| crystal | case | functional | lattice parameter a [Å] | lattice constant b [Å] | cell length c [Å] | mean dopant-site bond length (CN = 4) [Å] | volumetric strain based on volume per atom [%] |
|---|---|---|---|---|---|---|---|
| enargite-type copper(I) tetrathiophosphate | Sb incorporated on the P sublattice, substituted fraction x = 1/8 | r²SCAN | 7.259 | 6.327 | 6.065 | 2.383 | 1.567 |